With PBE, we obtain for ordered CdS$_{0.6}$Se$_{0.4}$ (R$\bar{3}$m) an energy of formation of -0.5 eV/atom.